Simulation summary

RuAl (#221), Hf_Al at the unstable stacking fault (USF) of the [001](110) slip system / r2SCAN (remark: this method probably overstates the magnetism) / m_Hf at the fault-plane nearest site: 0.02 Bohr magnetons / local magnetic moment on Hf in the bulk-like region away from the fault: 0.00 Bohr magnetons